Computed values

## film of orthorhombic Sr2Ta2O7(010) on tetragonal CuAlS2(101)
r2SCAN+rVV10 with HSE06 band edges results
valence-band offset (Sr2Ta2O7 minus CuAlS2): -2.35 eV
conduction-band offset (Sr2Ta2O7 minus CuAlS2): -1.13 eV

## hexagonal GaN(0001)B/trigonal ZrS2(0001), fit 2
r2SCAN+rVV10 results
interfacial work of separation: 0.717 J/m^2
smallest cross-interface atomic separation: 2.29 Å
interface dipole barrier: -0.154 eV

## film of trigonal MgI2(0001) on α-GaGeTe(0001), fit 2
r2SCAN+rVV10 with HSE06 band edges results
valence-band offset (MgI2 minus GaGeTe): -2.03 eV
conduction-band offset (MgI2 minus GaGeTe): 1.30 eV

## trigonal Ag2BaS2(10-11)/cubic LiI(100)
r2SCAN+rVV10 results
interfacial work of separation: 0.420 J/m^2
smallest cross-interface atomic separation: 2.47 Å
interface dipole barrier: -0.150 eV

## hexagonal Ti(10-11)/orthorhombic V2MoO8(010)
r2SCAN+rVV10 results
remark: this method failed a lab check: work of separation
interfacial work of separation: 5.24 J/m^2

## cubic Ca(111)/orthorhombic ZrPtGe(001)
r2SCAN+rVV10 results
interfacial work of separation: 2.74 J/m^2
smallest cross-interface atomic separation: 2.90 Å
work function of Ca minus that of ZrPtGe: -1.38 eV

## Fm-3m ScAs(100) on P63mc ZnO(11-20)
r2SCAN+rVV10 results
smallest cross-interface atomic separation: 2.08 Å
interface dipole barrier: -0.232 eV

## I-43d Bi4Si3O12(110) on F-43m CdS(110)
r2SCAN+rVV10 with HSE06 band edges results
valence-band offset (Bi4Si3O12 minus CdS): -1.36 eV
conduction-band offset (Bi4Si3O12 minus CdS): 1.36 eV

## CaPdO3 (space group Pnma)
DFT (r2SCAN) results
K0: 168 GPa

## rutile RuO2(110)/chalcopyrite-type CuPN2(101)
r2SCAN+rVV10 results
remark: this method failed a lab check: work of separation
interfacial work of separation: 1.26 J/m^2

## NiTa4P (space group Pmc21)
DFT (r2SCAN) results
magnetic moment per atom: 0.00 μ_B/atom

## cubic Ir(100) on top of cubic NaBr(100)
r2SCAN+rVV10 with HSE06 band edges results
remark: this method failed a lab check: a barrier's change between two metals on one substrate
Schottky barrier height for electrons: 1.99 eV
Schottky barrier height for holes: 3.35 eV